Calculated properties

Task: estimate the r²SCAN result for substitutional Se on the Br site (6-fold site) in ordered Rb0.5Li0.5Br (No. 129) (1 in every 16 substituted) (remark: doubtful: the cell's symmetry or starting geometry may have kept it from a lower structure).
Answer: computed largest spacing between adjacent energy levels near the Fermi level 3.816 eV and computed occupied-unoccupied gap 0.000 eV

Q: What does HSE give for a neutral Se vacancy (site 3 of 6) in beta-KP2SbSe6 (supercell of 40 atoms)?
A: The computed largest spacing between adjacent energy levels near the Fermi level is 2.206 eV and the computed occupied-unoccupied gap is 2.206 eV.

Task: estimate the HSE result for ordered Mg0.25Cd0.5Zn0.25O (No. 10).
Answer: computed largest spacing between adjacent energy levels near the Fermi level 1.936 eV and computed occupied-unoccupied gap 1.936 eV

Task: estimate the GGA-PBEsol result for neutral interstitial H in ordered AlAs0.75Sb0.25 (No. 24) (supercell of 32 atoms) (remark: doubtful).
Answer: computed largest spacing between adjacent energy levels near the Fermi level 0.429 eV

Q: What does r²SCAN give for substitutional Sb on the Si site in MgCu2SiSe4 (No. 31) (1 in every 4 substituted)?
A: The computed largest spacing between adjacent energy levels near the Fermi level is 0.862 eV and the computed occupied-unoccupied gap is 0.106 eV.

Task: estimate the HSE result for substitutional Bi on the Te site (site 4 of 6) in BeHg2Te3 (No. 156) (1 in every 24 substituted).
Answer: computed largest spacing between adjacent energy levels near the Fermi level 0.206 eV and computed occupied-unoccupied gap 0.000 eV

Task: estimate the GGA-PBEsol result for PbCdS2 (No. 1).
Answer: computed largest spacing between adjacent energy levels near the Fermi level 0.841 eV and computed occupied-unoccupied gap 0.841 eV

Q: What does rVV10 give for substitutional P on the Ni site in O1-NiO2 (1 in every 9 substituted)?
A: The computed largest spacing between adjacent energy levels near the Fermi level is 0.751 eV and the computed occupied-unoccupied gap is 0.000 eV.

Q: What does MS0 give for ordered Hg0.5Zn0.5S (No. 33)?
A: The computed largest spacing between adjacent energy levels near the Fermi level is 1.046 eV and the computed occupied-unoccupied gap is 1.046 eV.

Q: What does HSE give for Sc substituting for Mo in a sheet of WMoS4 (1 in 6)?
A: The computed largest spacing between adjacent energy levels near the Fermi level is 1.007 eV and the computed occupied-unoccupied gap is 0.000 eV.

Q: What does HSE give for Y3CuSiS7 (No. 173)?
A: The computed largest spacing between adjacent energy levels near the Fermi level is 2.732 eV and the computed occupied-unoccupied gap is 2.732 eV.

Task: estimate the r²SCAN result for substitutional Mn on the Co site in K2AuCoO4 (No. 6) (1 in every 4 substituted).
Answer: computed largest spacing between adjacent energy levels near the Fermi level 1.316 eV and computed occupied-unoccupied gap 1.316 eV

Task: estimate the GGA-PBEsol result for ordered PbS0.2Se0.6Te0.2 (No. 8) (remark: doubtful: the cells may differ in a second way, such as a distortion that only some of them made, so their differences needn't come from the stated change).
Answer: computed largest spacing between adjacent energy levels near the Fermi level 0.324 eV and computed occupied-unoccupied gap 0.324 eV

Task: estimate the r²SCAN result for substitutional Sc on the Cd site in CdCN2 (No. 166) (1 in every 13 substituted).
Answer: computed largest spacing between adjacent energy levels near the Fermi level 2.735 eV and computed occupied-unoccupied gap 0.000 eV

Task: estimate the GFN1-xTB (tight binding) result for AlB5P5As (Pm).
Answer: computed largest spacing between adjacent energy levels near the Fermi level 0.459 eV and computed occupied-unoccupied gap 0.459 eV

Task: estimate the rMS-RPBEl result for Pb substituting for In in Cs2KInCl6 (Fm-3m) (1 in 4).
Answer: computed largest spacing between adjacent energy levels near the Fermi level 2.519 eV and computed occupied-unoccupied gap 0.070 eV

In experiments on undoped AlAs (cubic, F-43m), the band gap is 2.16 eV (indirect).
Task: estimate the M08-SO result for substitutional Bi on the As site in AlAs (1 in every 27 substituted).
Answer: computed largest spacing between adjacent energy levels near the Fermi level 3.949 eV and computed occupied-unoccupied gap 3.949 eV

Q: What does r²SCAN give for substitutional In on the Pb site in NaPbIrH6 (No. 216) (1 in every 4 substituted)?
A: The computed largest spacing between adjacent energy levels near the Fermi level is 1.460 eV and the computed occupied-unoccupied gap is 0.000 eV.

Task: estimate the DSH result for NaAgIn2Te4 (I-4).
Answer: computed largest spacing between adjacent energy levels near the Fermi level 1.821 eV and computed occupied-unoccupied gap 1.821 eV

Task: estimate the SCAN result for As substituting for S in CsLaS2 (R-3m) (1 in 14).
Answer: computed largest spacing between adjacent energy levels near the Fermi level 1.427 eV and computed occupied-unoccupied gap 0.400 eV

Q: What does HSE give for ordered Sn0.25Ge0.75Te (No. 6)?
A: The computed largest spacing between adjacent energy levels near the Fermi level is 0.568 eV and the computed occupied-unoccupied gap is 0.568 eV.

Experimentally, undoped WO3 (monoclinic, P21/c) has a band gap of 2.8 eV.
Q: What does HSE give for substitutional vanadium on the W site in alpha-WO3 (No. 129) (1 in every 8 substituted)?
A: The computed largest spacing between adjacent energy levels near the Fermi level is 2.128 eV and the computed occupied-unoccupied gap is 0.000 eV.

Task: estimate the GGA-PBEsol result for NaBiHf2O6 (No. 44).
Answer: computed largest spacing between adjacent energy levels near the Fermi level 2.962 eV and computed occupied-unoccupied gap 2.962 eV

Task: estimate the GGA-PBEsol result for Pt3CdO6 (No. 65).
Answer: computed largest spacing between adjacent energy levels near the Fermi level 0.291 eV and computed occupied-unoccupied gap 0.291 eV

Measurements on undoped SrCu2O2 (I41/amd) find a band gap of 3.3 eV (298 K).
Q: What does HSE give for substitutional Ca on the Sr site in SrCu2O2 (No. 141) (1 in every 6 substituted)?
A: The computed largest spacing between adjacent energy levels near the Fermi level is 3.108 eV and the computed occupied-unoccupied gap is 3.108 eV.

Task: estimate the HSE result for ordered Sn0.5Si0.5O2 (No. 65).
Answer: computed largest spacing between adjacent energy levels near the Fermi level 4.254 eV and computed occupied-unoccupied gap 4.254 eV

Task: estimate the GGA-PBEsol result for neutral antisite Zn on the Cr sublattice in BaZnCr2O8 (No. 148) (supercell of 36 atoms) (remark: doubtful).
Answer: computed largest spacing between adjacent energy levels near the Fermi level 0.828 eV

Q: What does HSE give for a neutral Pt vacancy (site 1 of 2) in Cs2Pt3Te4 (Fmmm) (36-atom cell)?
A: The computed largest spacing between adjacent energy levels near the Fermi level is 1.222 eV.

Task: estimate the DD-PBE0 result for BeCdZnTe3 (No. 156).
Answer: computed largest spacing between adjacent energy levels near the Fermi level 1.841 eV and computed occupied-unoccupied gap 1.841 eV

Q: What does HSE give for Sn2BiTaO6 (No. 146)?
A: The computed largest spacing between adjacent energy levels near the Fermi level is 2.906 eV and the computed occupied-unoccupied gap is 2.906 eV.

Task: estimate the B1WC result for InAl2P3 (No. 9).
Answer: computed largest spacing between adjacent energy levels near the Fermi level 2.368 eV and computed occupied-unoccupied gap 2.368 eV

In experiments on ZnSe0.5Te0.5 (alloy, F-43m), the band gap is 2.12 eV.
Q: What does LDA give for ordered ZnSe0.5Te0.5 (No. 25)?
A: The computed largest spacing between adjacent energy levels near the Fermi level is 0.549 eV and the computed occupied-unoccupied gap is 0.549 eV.